DFT results

When a surface Hf atom (bonded to 6 O and H; 1.7 Å below the adsorbate-free surface's top heavy atom) beside reacted Ta(NMe2)5 (turned into C10H31N5Ta (with H from the slab, on Hf and O)) on hydroxylated (-111) surface of monoclinic HfO2 with 2.3 terminal and 2.3 bridging OH groups per nm² (coverage 0.76 per nm²) is calculated with r2SCAN on r2SCAN+rVV10 geometries (remark: other products may be lower), the ground-state q_Bader(Hf) is 2.64 e.